Computed values

We ran DFT (r2SCAN) on a neutral chromium-on-titanium antisite (Cr_{Ti}) (site 1 of 2) in monoclinic Ti4VCrC4 in No. 12 (30-atom simulation cell) and found that its D(E) averaged from about 0.4 eV below to about 0.4 eV above E_F is 0.513 states/eV per atom.
When a neutral nickel-on-palladium antisite (Ni_{Pd}) in tetragonal PdNiGe in No. 129 (24-atom simulation cell) is calculated with r2SCAN+rVV10, the D(E) averaged from about 0.4 eV below to about 0.4 eV above E_F is 0.213 states/eV per atom.
We ran DFT (PBEsol) on rhombohedral GeSi7 in No. 146 (-1.5% biaxial strain in the (0001) plane ({111} of the parent cubic lattice)) and found that its D(E) averaged from about 0.4 eV below to about 0.4 eV above E_F is 0.141 states/eV per atom.
When arsenic on the selenium site (As_{Se}) (site 2 of 6) in trigonal Ta2Se3Te in No. 156 (1 of 18 replaced) is calculated with PBE+D3(BJ), the D(E) averaged from about 0.4 eV below to about 0.4 eV above E_F is 0.574 states/eV per atom.
We ran DFT (PBEsol) on Sn3Ge5 in Amm2 and found that its D(E) averaged from about 0.4 eV below to about 0.4 eV above E_F is 0.133 states/eV per atom.
We ran DFT (PBE) on phosphorus on the boron site (P_{B}) in hexagonal ReB2 (1 of 16 replaced) and found that its D(E) averaged from about 0.4 eV below to about 0.4 eV above E_F is 0.175 states/eV per atom.
We ran DFT (r2SCAN) on a neutral vacant nitrogen site (Va_{N}) (site 1 of 3) in orthorhombic HfZrTiN3 in No. 44 (30-atom simulation cell) and found that its D(E) averaged from about 0.4 eV below to about 0.4 eV above E_F is 0.388 states/eV per atom.
We ran PBE+D3(BJ) on W2V2S7Se in Pm (remark: doubtful) and found that its D(E) averaged from about 0.4 eV below to about 0.4 eV above E_F is 0.445 states/eV per atom.
When a neutral vacant rubidium site (Va_{Rb}) in vacancy-ordered double perovskite Rb2WCl6 in No. 225 (36-atom simulation cell) is calculated with DFT (PBE) (remark: doubtful: the average over energy may be far from the value at the Fermi level itself, and can even change the other way), the D(E) averaged from about 0.4 eV below to about 0.4 eV above E_F is 0.753 states/eV per atom.
We ran DFT (PBEsol) on monoclinic Pd3Pt3SiGe2 in No. 6 and found that its D(E) averaged from about 0.4 eV below to about 0.4 eV above E_F is 0.210 states/eV per atom and its energy relative to the composition-weighted average of PdPtGe and PdPtSi in their P1 forms is 3.744 meV per atom.
We ran DFT (PBEsol) on a neutral vacant zirconium site (Va_{Zr}) (site 1 of 2) in a sheet of HfZr2TaS8 (24-atom simulation cell) (remark: doubtful) and found that its D(E) averaged from about 0.4 eV below to about 0.4 eV above E_F is 0.353 states/eV per atom.
We ran DFT (PBE) on monoclinic Ge3C in No. 10 and found that its D(E) averaged from about 0.4 eV below to about 0.4 eV above E_F is 0.186 states/eV per atom.
When N substituting for Ge in Si4GeC3 in P-43m (1 in 4) is calculated with DFT (LDA), the D(E) averaged from about 0.4 eV below to about 0.4 eV above E_F is 0.048 states/eV per atom.
We ran DFT (PBEsol) on a neutral W vacancy in W2Mo3C5 in P-6m2 (40-atom cell) and found that its D(E) averaged from about 0.4 eV below to about 0.4 eV above E_F is 0.250 states/eV per atom.
When bismuth on the niobium site (Bi_{Nb}) in trigonal Nb3Mo3C5N in No. 157 (x_Bi = 16.7%) is calculated with DFT (PBEsol), the D(E) averaged from about 0.4 eV below to about 0.4 eV above E_F is 0.460 states/eV per atom.
When arsenic on the phosphorus site (As_{P}) (next to 6 Os and 3 Zr) in trigonal ZrOsP in No. 157 (1 of 9 replaced) is calculated with DFT (LDA) (remark: doubtful: the average over energy may be far from the value at the Fermi level itself, and can even change the other way), the D(E) averaged from about 0.4 eV below to about 0.4 eV above E_F is 0.472 states/eV per atom.
We ran DFT (PBEsol) on tetragonal Ta2AgAl5 in No. 123 and found that its D(E) averaged from about 0.4 eV below to about 0.4 eV above E_F is 0.530 states/eV per atom.
We ran AM05 on cubic Se3S in No. 229 and found that its D(E) averaged from about 0.4 eV below to about 0.4 eV above E_F is 0.493 states/eV per atom, its shear modulus (VRH average) is 13.18 GPa, its Hill-averaged Young's modulus is 37.54 GPa and its Poisson's ratio ν_H in the Hill approximation is 0.424.
We ran DFT (PBEsol) on a neutral vacant tin site (Va_{Sn}) in AuCu3-type LaSn3 (32-atom simulation cell) and found that its D(E) averaged from about 0.4 eV below to about 0.4 eV above E_F is 0.542 states/eV per atom.
When sulfur on the carbon site (S_{C}) (next to 6 Zr) in rhombohedral Zr3NbC4 in No. 166 (1 of 16 replaced) is calculated with optB86b-vdW, the D(E) averaged from about 0.4 eV below to about 0.4 eV above E_F is 0.249 states/eV per atom.
When Ag12Sn3Sb in Pmm2 is calculated with DFT (r2SCAN), the D(E) averaged from about 0.4 eV below to about 0.4 eV above E_F is 0.252 states/eV per atom.
When a neutral vacant barium site (Va_{Ba}) in cubic BaHg in No. 221 (32-atom simulation cell) is calculated with DFT (PBEsol), the D(E) averaged from about 0.4 eV below to about 0.4 eV above E_F is 0.790 states/eV per atom.
When GeSi8C3 in P3m1 is calculated with DFT (LDA), the D(E) averaged from about 0.4 eV below to about 0.4 eV above E_F is 0.218 states/eV per atom.
We ran DFT (PBEsol) on antimony on the phosphorus site (Sb_{P}) in tetragonal Na2Mn2PAs in No. 99 (1 of 4 replaced) and found that its D(E) averaged from about 0.4 eV below to about 0.4 eV above E_F is 0.602 states/eV per atom, its spin polarization ratio near the Fermi energy is -15.39 %, its total magnetic moment per cell is 13.17 μB and its largest local magnetic moment (spin contribution) is 1.666 μB.
We ran DFT (r2SCAN) on a neutral nitrogen self-interstitial (N_{i}) in tetragonal HfZrTi2N4 in No. 119 (32-atom simulation cell) and found that its D(E) averaged from about 0.4 eV below to about 0.4 eV above E_F is 0.361 states/eV per atom.
When orthorhombic Mo3NiB3 in No. 63 is calculated with DFT (r2SCAN), the D(E) averaged from about 0.4 eV below to about 0.4 eV above E_F is 0.366 states/eV per atom.
When rhombohedral Bi3Ni3S8 in No. 166 is calculated with DFT (PBE), the D(E) averaged from about 0.4 eV below to about 0.4 eV above E_F is 0.742 states/eV per atom.
We ran DFT (PBE) on aluminum at a substitutional site (Al_{Fe}) in tetragonal Fe in No. 139 (1 of 32 replaced) (remark: doubtful: the average over energy may be far from the value at the Fermi level itself, and can even change the other way) and found that its D(E) averaged from about 0.4 eV below to about 0.4 eV above E_F is 1.259 states/eV per atom.
When tetragonal PtAu in No. 123 is calculated with DFT (PBEsol) (remark: doubtful), the D(E) averaged from about 0.4 eV below to about 0.4 eV above E_F is 0.877 states/eV per atom.
We ran AM05 on gallium on the tin site (Ga_{Sn}) (next to 4 C) in hexagonal Sn3C2Ge in No. 186 (x_Ga = 16.7%) and found that its D(E) averaged from about 0.4 eV below to about 0.4 eV above E_F is 0.162 states/eV per atom.
When oxygen on the nitrogen site (O_{N}) (site 1 of 2) in trigonal B3N2P in No. 156 (x_O = 5.56%) is calculated with DFT (LDA), the D(E) averaged from about 0.4 eV below to about 0.4 eV above E_F is 0.068 states/eV per atom.
We ran DFT (PBE) on cubic Ba2LiOsO6 in No. 225 (remark: doubtful) and found that its D(E) averaged from about 0.4 eV below to about 0.4 eV above E_F is 0.388 states/eV per atom and its spin polarization ratio near the Fermi energy is 30.83 %.